Computed values

We ran DD-PBE0 on HSE06 geometries on a pair made of the H interstitial and a Zr dopant on an Al site in 2H-AlN (charge +1, spin 1/2, about Cs symmetry, nucleus: Al with 4 N at 1.88 to 1.90 Å, 3.92 Å from the atom with the most spin, mean of 2 alike) (remark: this charge is never the stable one; the sign means little, as η is near 1) and found that its aluminum-27 nuclear quadrupole coupling eQV_zz/h is 1.97 MHz. We ran hybrid DFT (HSE06) on a Co dopant on an Al site in alpha-Al2O3 (charge +1, spin 1/2, about C3 symmetry, nucleus: Al with 6 O at 1.84 to 1.98 Å, 2.8 Å from the atom with the most spin, mean of 3 alike) (remark: the sign means little, as η is near 1) and found that its aluminum-27 nuclear quadrupole coupling eQV_zz/h is -1.90 MHz and its asymmetry of the EFG tensor is 1.